Simulation summary

| crystal | system | functional | result |
|---|---|---|---|
| reactant complex of the gas-phase ligand exchange Ti(N(CH3)2)3Cp + Al(CH3)3 → Ti(N(CH3)2)2(CH3)Cp + Al(N(CH3)2)(CH3)2 | singlet spin state | ωB97X-D3(BJ) | length of the Ti–N bond that is cleaved in the reaction 2.10 Å; Mayer bond order (MBO) of the Ti–N bond cleaved during the reaction 0.63; length of the Al–C bond that is cleaved in the reaction 1.98 Å; Mayer bond order (MBO) of the Al–C bond cleaved during the reaction 1.04; Ti–C separation for the bond created by the reaction 3.78 Å; Mayer bond order for the titanium–carbon bond established in the course of the reaction 0.04 |
| third intermediate in the aqueous cleavage of the Ti-N bond of TiF3-NHTi(OH)3 (a cluster model of the oxidised surface of a nitride of Ti) by H2O2 (keeping its O-O bond) | 3 further explicit waters, etchant at 1 mol/L, a path on which the metal first binds the new group; at this point: with the bond whole and a new group other than water on the metal | B3LYP-D4/C-PCM | r(Ti–N_leaving) 2.190 Å |
| the gas-phase ligand exchange Ti(N(CH3)2)3Cp + Si2H6 → TiH(N(CH3)2)2Cp + CH3N(CH3)SiH2SiH3 | - | ωB97X-D3(BJ) | Ti–N interatomic distance for the bond that reacts in the first reactant 1.91 Å; Mayer bond order (MBO) of the reactive Ti–N bond in the first reactant 1.00; q(Ti) (Hirshfeld, reactant 1) 0.44 e; d(Si–H) of the reacting bond in the second reactant 1.49 Å; Mayer bond order of the reacting Si-H bond in the second reactant 0.95; q(Si) (Hirshfeld, reacting atom of reactant 2) 0.2 e |